DFT results

Formula, System, Method, Remark, "Most negative segregation energy among the sites, from the most stable site in bulk Ru (negative = attractive) [eV]"
Mg at the (11-24)[1-100] symmetric tilt grain boundary in hcp Ru, 1.55 solute atoms per nm², r2SCAN, this method missed its lab check, -1.04